Computed values

## wurtzite CdS (space group P63mc), -0.75% uniaxial strain along [1-100]
optB86b-vdW results
strain energy: 0.239 meV/atom
uniaxial stress σ (positive in tension): -0.321 GPa

## monoclinic SnPbGe3Si3 (space group Pm), -0.8% biaxial strain in the (001) plane
r2SCAN results
strain energy: 1.523 meV/atom
avg. in-plane stress (+ = tension): -1.237 GPa

## monoclinic Li2Tl2STe3 (space group C2), -0.5% biaxial strain in the (001) plane
r2SCAN results
strain energy: 0.204 meV/atom
avg. in-plane stress (+ = tension): -0.213 GPa

## monoclinic La2AgAuIn2Ga4 (space group C2), -0.8% biaxial strain in the (001) plane
PET-OMat-S (machine-learned potential) results
strain energy: 1.159 meV/atom
avg. in-plane stress (+ = tension): -1.010 GPa

## tetragonal PbSiGe6 (space group I-4), +2% biaxial strain in the (001) plane
HSE06 results
strain energy: 7.168 meV/atom
avg. in-plane stress (+ = tension): 2.272 GPa

## rhombohedral SnBi2Se2Te2 (space group R3m), +1.6% biaxial strain in the (0001) plane
vdW-DF-cx results
strain energy: 3.492 meV/atom
avg. in-plane stress (+ = tension): 1.045 GPa

## CaIrO3-type MgGeO3, +2% biaxial strain in the (010) plane
r2SCAN results
strain energy: 10.61 meV/atom
avg. in-plane stress (+ = tension): 8.989 GPa

## Ge5Si3 (space group Cm), -2% biaxial strain in the (010) plane
r2SCAN results
strain energy: 10.70 meV/atom
avg. in-plane stress (+ = tension): -4.050 GPa

## orthorhombic Al4As3Sb (space group Pmm2), +0.5% biaxial strain in the (001) plane
MS1 results
strain energy: 0.415 meV/atom
avg. in-plane stress (+ = tension): 0.551 GPa

## cubic Li4Cl3Br (space group Pm-3m), +2.4% biaxial strain in the (001) plane
WC results
strain energy: 3.280 meV/atom
avg. in-plane stress (+ = tension): 1.465 GPa

## monoclinic LaAlSeS (space group Pm), -1.6% biaxial strain in the (001) plane
LDA results
strain energy: 5.069 meV/atom
avg. in-plane stress (+ = tension): -2.269 GPa

## tetragonal CdHgZn2S4 (space group P-42m), +5.4% shear strain between [110] and [001]
SOGGA results
strain energy: 6.534 meV/atom
shear stress: 1.781 GPa

## rhombohedral Li7TaO6 (space group R3), -0.75% biaxial strain in the (11-20) plane
PBEsol results
strain energy: 0.605 meV/atom
avg. in-plane stress (+ = tension): -1.415 GPa

## monoclinic SrH2PbO2BrCl (space group Cm), +3% uniaxial strain along [100], other dimensions held
PBEsol results
strain energy: 2.350 meV/atom
uniaxial stress σ (positive in tension): 1.305 GPa

## rhombohedral In3Ga2P3Sb2 (space group R3m), +3% uniaxial strain along [1-100], other dimensions held
PBEsol results
strain energy: 6.850 meV/atom
uniaxial stress σ (positive in tension): 2.665 GPa

## rhombohedral ThCdNAs (space group R-3m), +0.75% uniaxial strain along [11-20]
SevenNet-0+D3(BJ) (machine-learned potential) results
strain energy: 0.285 meV/atom
uniaxial stress σ (positive in tension): 0.597 GPa

## trigonal Cd3ZnS3Te (space group P3m1), +3% biaxial strain in the (0001) plane
PBEsol results
strain energy: 11.89 meV/atom
avg. in-plane stress (+ = tension): 2.411 GPa

## Li3H3I2ClBr3 (space group Cm), -0.5% biaxial strain in the (001) plane
AM05 results
strain energy: 0.104 meV/atom
avg. in-plane stress (+ = tension): -0.114 GPa

## Mg2Sn2P3As (space group C2), +1.5% biaxial strain in the (001) plane
r2SCAN results
strain energy: 3.499 meV/atom
avg. in-plane stress (+ = tension): 1.445 GPa

## trigonal MgCd2O3 (space group P-3m1), +0.75% biaxial strain in the (0001) plane
N12 results
strain energy: 0.802 meV/atom
avg. in-plane stress (+ = tension): 1.740 GPa

## L12 Pt3Ni, +6.75% shear strain between [110] and [001]
MACE-MPA-0 (machine-learned potential) results
strain energy: 19.89 meV/atom
shear stress: 6.462 GPa

## wolframite-type MgMoO4 (space group P2/c), -3.6% biaxial strain in the (001) plane, other dimensions held
r2SCAN+rVV10 results
strain energy: 32.16 meV/atom
avg. in-plane stress (+ = tension): -14.56 GPa

## zincblende MgSe, +2% biaxial strain in the (110) plane
LDA results
strain energy: 4.724 meV/atom
avg. in-plane stress (+ = tension): 1.610 GPa

## rhombohedral KHBr2 (space group R-3m), -3.6% uniaxial strain along [1-100]
PET-OMat-S (machine-learned potential) results
strain energy: 0.942 meV/atom
uniaxial stress σ (positive in tension): -0.186 GPa

## tetragonal Hf2Si (space group I4/mcm), +2.4% biaxial strain in the (001) plane
BEEF-vdW results
strain energy: 19.84 meV/atom
avg. in-plane stress (+ = tension): 6.899 GPa

## trigonal ZnS (space group P3m1), +5.4% shear strain between [0001] and [1-100]
PBEsol results
strain energy: 5.120 meV/atom
shear stress: 1.580 GPa

## monoclinic InGaAs2 (space group Cm), -0.75% biaxial strain in the (001) plane
LDA results
strain energy: 1.000 meV/atom
avg. in-plane stress (+ = tension): -0.868 GPa

## trigonal Mg3Mn3Se4Te2 (space group P3m1), +2% biaxial strain in the (0001) plane
CHGNet 0.3.0+D3(BJ) (machine-learned potential) results
remark: not the ground state
strain energy: 2.084 meV/atom
avg. in-plane stress (+ = tension): 0.565 GPa

## orthorhombic Bi2SiO5 (space group Cmc21), +1.2% shear strain between [001] and [010]
SevenNet-l3i5+D3(BJ) (machine-learned potential) results
strain energy: 0.314 meV/atom
shear stress: 0.601 GPa

## rhombohedral MgCd3S4 (space group R3m), -4.5% biaxial strain in the (10-10) plane
PET-OMAD-S (machine-learned potential) results
strain energy: 23.54 meV/atom
avg. in-plane stress (+ = tension): -3.488 GPa

## triclinic Ge3Se4O2 (space group P1), +2.4% biaxial strain in the (010) plane, other dimensions held
r2SCAN results
strain energy: 6.719 meV/atom
avg. in-plane stress (+ = tension): 1.825 GPa

## tetragonal BeSe (space group P4/nmm), +0.5% uniaxial strain along [100]
LDA results
strain energy: 0.144 meV/atom
uniaxial stress σ (positive in tension): 0.639 GPa